At the r2SCAN+rVV10 level, V_O near the a-HfO<sub>2</sub>/1L-WSe<sub>2</sub> interface (2.5 Å into the amorphous HfO2 from interface 1, total charge +1, reaction: H in the O vacancy → the vacancy + H on a nearby anion) (remark: one path at one site in one model; only H's modes are counted; not checked against measurements) shows a zero-point correction to the forward barrier (with hydrogen) of -0.047 eV, a zero-point correction to the forward barrier (with deuterium) of -0.033 eV, a zero-point correction to the reverse barrier (with hydrogen) of -0.158 eV, a zero-point correction to the reverse barrier (with deuterium) of -0.112 eV, a zero-point correction to the reaction energy (with hydrogen) of 0.111 eV and a zero-point correction to the reaction energy (with deuterium) of 0.079 eV.
According to r²SCAN, an O atom (bonded to 2 In, 1 Ga and 1 Zn; to 1 In, 1 Ga and 1 Zn without the defect; 2.73 Å from the defect) at an O vacancy (charge +2; the missing O was bonded to 2 In and 1 Ga; nearest metals In at 2.2 Å, Ga at 2.3 Å, Zn at 2.8 Å and In at 3.3 Å) in amorphous InGaZnO4 of low density (4.75 g/cm³) (remark: not checked against measurements; a learned potential made the glass; includes a lasting rearrangement of the glass; without the cell's charged background, about 0.2 eV higher per unit of positive charge; with the core hole its sign may differ) has an initial-state O 1s binding-energy shift (relative to its element's mean in the defect-free film) of -0.09 eV and an initial-state O 1s binding-energy shift (relative to the same atom without the defect) of -0.16 eV.
According to binary-encounter-Bethe (BEB) theory on Hartree-Fock orbitals with an ωB97M-V threshold, gaseous PhEt (name: ethylbenzene) (remark: not checked against measurements) has an electron-impact ionization rate coefficient (Maxwellian electrons, kT = 2 eV) of 5.9e-16 m³/s, an electron-impact ionization rate coefficient (Maxwellian electrons, kT = 3 eV) of 4.1e-15 m³/s, an electron-impact ionization rate coefficient (Maxwellian electrons, kT = 5 eV) of 2.4e-14 m³/s and an electron-impact ionization rate coefficient (Maxwellian electrons, kT = 10 eV) of 1.2e-13 m³/s.
According to HISS, one H atom captured in an O vacancy in a-InGaZnO_x (In:Ga:Zn = 2:1:3) (E<sub>F</sub> = E<sub>CBM</sub>, μ referenced to ½O<sub>2</sub> and ½H<sub>2</sub>) (remark: a learned potential made the glass; not checked against measurements; some of its traps are shallow in r2SCAN, and may ionise in a larger cell) has a standard deviation over sites of the formation energy (charge -1) of 0.60 eV.
At the transition-state theory on optB88-vdW//r2SCAN+rVV10 level, the reaction [C4H10O3P]H* + Hf(NMe2)4 → [C4H10O3P]Hf(NMe2)3* + HNMe2 (Hf(NMe2)4 = tetrakis(dimethylamido)hafnium) at a full inhibitor layer of butylphosphonic acid (bound by BuPO3H2 → PC4H10O3* + ½ H2; 5.7 per nm²), less one molecule per cell, on bare Ru(0001) surface (at a gas pressure of 10 Pa, in a 1.57 nm² simulation cell) (remark: not checked against measurements; a chelated product may be lower; a lower path may exist; a product has no bond to the surface, and might desorb; an inhibitor lifts off the surface, over an unknown barrier; from a constrained structure, not a true saddle; the reference layer relaxed to a lower form; with estimated vibrations) shows a log10 of the reverse rate constant in s⁻¹ (250 °C) of 0.7.
At the transition-state theory on ωB97M-V//PBE0-D3(BJ) level, the gas-phase reaction Ta(OMe)5 + H2 → TaH(OMe)4 + MeOH (remark: not checked against measurements; the saddle lies below the separated products) shows a log10 of the rate per molecule in s⁻¹ under 100 Pa of the co-reactant (200 °C) of -8.9, a log10 of the rate per molecule in s⁻¹ under 100 Pa of the co-reactant (300 °C) of -6.7 and a log10 of the rate per molecule in s⁻¹ under 100 Pa of the co-reactant (400 °C) of -5.2.
At the r2SCAN + T-matrix and Boltzmann transport level, the Hf vacancy in monoclinic hafnium dioxide (charge state -4, free-carrier scattering neglected, defect concentration 1 × 10²⁰ cm⁻³, T = 300 K, RTA) (remark: this method missed its lab check on dopants that give free carriers; the defect's scattering is probably a little low; the change in the bonds probably reaches beyond the atoms calculated; the host's anharmonic force constants fit less well than usual; a lower structure may have been missed; this charge state may not be the stable one) shows a phonon frequency (below which 50% of the heat is carried) of 2.1 THz and a phonon mean free path (below which 50% of the heat is carried) of 22 nm.
At the r2SCAN-D4//ωB97X-D3(BJ) level, gaseous InCl3(NCMe) (name: (acetonitrile)trichloroindium) (remark: not checked against measurements) shows a vertical ionization energy of 9.94 eV, an adiabatic ionization energy of 9.57 eV, an adiabatic electron affinity (the anion is in loosely held pieces) of 2.09 eV and an anion vertical detachment energy (the anion is in loosely held pieces) of 3.99 eV.
At the RPBE//rev-vdW-DF2 level, the reaction CH<sub>3</sub>CH* + O* → CH<sub>3</sub>C* + OH* on the Ni(111) surface (remark: not checked against measurements) shows a reaction energy (each species adsorbed separately) of -0.41 eV.
According to RPBE, germanium grain boundary diffusion in fcc copper at the Σ9 (221)[1-10] symmetric tilt GB (remark: the same calculation in r2SCAN missed its lab check) has a migration barrier of the pair of substitutional Ge and a vacancy on Cu sites (along [1-10]) of 0.38 eV, a migration barrier of the pair of substitutional Ge and a vacancy on Cu sites (along [11-4]) of 0.44 eV, a migration barrier of the Ge interstitial or interstitialcy (along [1-10]) of 0.34 eV and a migration barrier of the Ge interstitial or interstitialcy (along [11-4]) of 0.44 eV.
According to r2SCAN on r2SCAN+rVV10 geometries, the reaction Si-O + H2O → Si-OH + H-O of one molecule with one Si-O bond in Y<sub>2</sub>Si<sub>2</sub>O<sub>7</sub> (amorphous) (mean from a sample of 2 typical bonds) (remark: barely checked against measurements; a learned potential made the glass; probably about 0.2 eV too low, to judge by coupled cluster on molecules; the search is unsure in glasses with a metal; many such bonds gave no path; the molecule may have easier ways to react; at some sites a higher saddle may lie on the way) has a transition-state energy (relative to the free gas and the empty glass) of 1.61 eV.
According to RPBE, the migration of a substitutional In impurity atom into a neighboring V_Mo in molybdenum [Im-3m] (hop length 2.73 Å, hop vector (0.5, 0.5, 0.5) in units of the lattice vectors a, b, c) (remark: not checked against measurements) has an energy barrier of 0.42 eV.
According to ωB97X-D3(BJ), the product complex of the gas-phase reaction Si(CH3)3(OCH3) + Si(OH)2(OSiH3)2 → Si(CH3)3(OSi(OH)(OSiH3)2) + CH3OH (singlet; second reactant: a molecular model of a geminal silanol; surface modeled: silica) has a H-O distance (bond that the reaction forms) of 0.97 Å and a H-O Mayer bond order (bond that the reaction forms) of 0.95.
At the LDA level, Ruddlesden-Popper-type Ca<sub>2</sub>TiO<sub>4</sub> (stress-free, space group Pbca, the ideal Ruddlesden-Popper cell's axes a ≤ b, single domain at 0 K and fixed strain) (remark: the same calculation in r2SCAN+rVV10 missed its lab check) shows a permittivity between fields of ±1 MV/cm (along b) of 61.8, a polarization induced by 1 MV/cm (along b) of 5.38 μC/cm² and an energy density stored at 1 MV/cm (along b) of 2.64 J/cm³.
At the rev-vdW-DF2//r2SCAN+rVV10 level, SiH<sub>3</sub>(NiPr<sub>2</sub>) adsorbed on non-crystalline SiO<sub>2</sub> after drying, with strained, exposed Si atoms and 1.4 free OH per square nanometre (coverage 0.69 per nm², reacted: split into SiC6H16N (on O) and H (on Si), 1 Si-H bond opened) (remark: the same calculation in r2SCAN+rVV10 missed its lab check; one small patch, and a learned potential made the glass; the surface is metastable, as it has a lower form; other products may be lower) shows a reactive adsorption energy from the gas (negative if exothermic) of -3.05 eV.
At the RPBE on r2SCAN geometries level, vacancy-mediated silver diffusion in pentatitanium trisilicide [P6<sub>3</sub>/mcm] (on the Ti sublattice, in a pair with one Ti vacancy) (remark: not checked against measurements) shows a solute-vacancy binding energy (positive if they attract) of 0.22 eV.